DFT (r2SCAN) run on Hf3Fe2Ir (space group P4/mmm) finished: reflectance (450 nm) = 47 %, reflectance (550 nm) = 49 %, reflectance (633 nm) = 49 %, reflectance (650 nm) = 50 %
r²SCAN+rVV10 run on Ba2Hg (space group I4/mmm) finished: reflectance (450 nm) = 49 %, reflectance (550 nm) = 54 %, reflectance (633 nm) = 60 %, reflectance (650 nm) = 62 %
DFT (r2SCAN) run on TiVMoMn (space group F-43m) finished: reflectance (450 nm) = 56 %, reflectance (550 nm) = 54 %, reflectance (633 nm) = 55 %, reflectance (650 nm) = 55 %
DFT (r2SCAN) run on Sc2MgTiO (space group P4/mmm) finished: reflectance (450 nm) = 49 %, reflectance (550 nm) = 44 %, reflectance (633 nm) = 48 %, reflectance (650 nm) = 49 %
DFT (r2SCAN) run on La2Rh4PdSn3 (space group P-4m2) finished: reflectance (450 nm) = 48 %, reflectance (550 nm) = 47 %, reflectance (633 nm) = 54 %, reflectance (650 nm) = 55 %
DFT (r2SCAN) run on CaMgPd2 (space group P4/mmm) finished: reflectance (450 nm) = 55 %, reflectance (550 nm) = 67 %, reflectance (633 nm) = 64 %, reflectance (650 nm) = 65 %
r²SCAN+rVV10 run on Eu4Bi2O (space group I4/mmm) finished: reflectance (450 nm) = 36 %, reflectance (550 nm) = 32 %, reflectance (633 nm) = 30 %, reflectance (650 nm) = 30 %
r²SCAN+rVV10 run on La6SeBr8 (space group R-3) finished: reflectance (450 nm) = 35 %, reflectance (550 nm) = 45 %, reflectance (633 nm) = 39 %, reflectance (650 nm) = 37 %
DFT (r2SCAN) run on ZrAgZn14 (space group Amm2) finished: reflectance (450 nm) = 71 %, reflectance (550 nm) = 70 %, reflectance (633 nm) = 69 %, reflectance (650 nm) = 70 %
DFT (r2SCAN) run on Mg8Ag2Sn (space group Imm2) finished: reflectance (450 nm) = 77 %, reflectance (550 nm) = 76 %, reflectance (633 nm) = 74 %, reflectance (650 nm) = 74 %
DFT (r2SCAN) run on Ti3SnCN (space group P-3m1) finished: reflectance (450 nm) = 47 %, reflectance (550 nm) = 49 %, reflectance (633 nm) = 55 %, reflectance (650 nm) = 55 %
DFT (r2SCAN) run on Pd3Ga2 (space group I4/mmm) finished: reflectance (450 nm) = 39 %, reflectance (550 nm) = 50 %, reflectance (633 nm) = 67 %, reflectance (650 nm) = 69 %
DFT (r2SCAN) run on Mg4CuAg3 (space group P4/mmm) finished: reflectance (450 nm) = 82 %, reflectance (550 nm) = 80 %, reflectance (633 nm) = 69 %, reflectance (650 nm) = 68 %
DFT (r2SCAN) run on FeAgZn2 (space group P4/mmm) finished: reflectance (450 nm) = 53 %, reflectance (550 nm) = 66 %, reflectance (633 nm) = 62 %, reflectance (650 nm) = 61 %
DFT (r2SCAN) run on NiPd2Al3 (space group P4/mmm) finished: reflectance (450 nm) = 36 %, reflectance (550 nm) = 27 %, reflectance (633 nm) = 57 %, reflectance (650 nm) = 63 %
DFT (r2SCAN) run on Ra2ScReO6 (space group Fm-3m) finished: reflectance (450 nm) = 18 %, reflectance (550 nm) = 12 %, reflectance (633 nm) = 8 %, reflectance (650 nm) = 7 %
DFT (r2SCAN) run on MgTi4Ir5 (space group P4/mmm) finished: reflectance (450 nm) = 53 %, reflectance (550 nm) = 52 %, reflectance (633 nm) = 55 %, reflectance (650 nm) = 56 %
DFT (r2SCAN) run on La2GaAl (space group P4/mmm) finished: reflectance (450 nm) = 64 %, reflectance (550 nm) = 61 %, reflectance (633 nm) = 58 %, reflectance (650 nm) = 60 %
DFT (r2SCAN) run on TaMn4Ru (space group F-43m) finished: reflectance (450 nm) = 59 %, reflectance (550 nm) = 61 %, reflectance (633 nm) = 60 %, reflectance (650 nm) = 60 %
r²SCAN+rVV10 run on NiPdNbTe3 (space group P21/m) finished: reflectance (450 nm) = 45 %, reflectance (550 nm) = 43 %, reflectance (633 nm) = 42 %, reflectance (650 nm) = 42 %
DFT (r2SCAN) run on Ca3AuAl3Si2 (space group P-62m) finished: reflectance (450 nm) = 55 %, reflectance (550 nm) = 61 %, reflectance (633 nm) = 55 %, reflectance (650 nm) = 54 %
DFT (r2SCAN) run on Zr3Tc2Cu (space group P4/mmm) finished: reflectance (450 nm) = 55 %, reflectance (550 nm) = 50 %, reflectance (633 nm) = 48 %, reflectance (650 nm) = 47 %
DFT (r2SCAN) run on NbVRh (space group Imma) finished: reflectance (450 nm) = 60 %, reflectance (550 nm) = 62 %, reflectance (633 nm) = 62 %, reflectance (650 nm) = 62 %
DFT (r2SCAN) run on PrNi2Sn2 (space group I4/mmm) finished: reflectance (450 nm) = 38 %, reflectance (550 nm) = 40 %, reflectance (633 nm) = 34 %, reflectance (650 nm) = 33 %
DFT (r2SCAN) run on SrAu3Al2 (space group Cmcm) finished: reflectance (450 nm) = 51 %, reflectance (550 nm) = 55 %, reflectance (633 nm) = 53 %, reflectance (650 nm) = 54 %
DFT (r2SCAN) run on PtGa3 (space group Cmcm) finished: reflectance (450 nm) = 62 %, reflectance (550 nm) = 60 %, reflectance (633 nm) = 60 %, reflectance (650 nm) = 60 %
DFT (r2SCAN) run on Pt2Ag3Au2 (space group C2/m) finished: reflectance (450 nm) = 54 %, reflectance (550 nm) = 58 %, reflectance (633 nm) = 62 %, reflectance (650 nm) = 63 %
DFT (r2SCAN) run on Ca3Au8Bi (space group R3m) finished: reflectance (450 nm) = 55 %, reflectance (550 nm) = 56 %, reflectance (633 nm) = 63 %, reflectance (650 nm) = 63 %
DFT (r2SCAN) run on HfNbSn (space group I4mm) finished: reflectance (450 nm) = 52 %, reflectance (550 nm) = 51 %, reflectance (633 nm) = 53 %, reflectance (650 nm) = 54 %
DFT (r2SCAN) run on CaPdSn6 (space group Amm2) finished: reflectance (450 nm) = 71 %, reflectance (550 nm) = 73 %, reflectance (633 nm) = 74 %, reflectance (650 nm) = 74 %
DFT (r2SCAN) run on NiAl3 (space group Pnma) finished: reflectance (450 nm) = 62 %, reflectance (550 nm) = 58 %, reflectance (633 nm) = 63 %, reflectance (650 nm) = 64 %
DFT (r2SCAN) run on Sc2CoPdC (space group P4/mmm) finished: reflectance (450 nm) = 43 %, reflectance (550 nm) = 45 %, reflectance (633 nm) = 45 %, reflectance (650 nm) = 45 %